crystal, symmetry, functional, "B_R (300 K, r2SCAN) [GPa]"
delafossite YCuO2, R-3m, "r2SCAN, Reuss's bound at 300 K", 121.8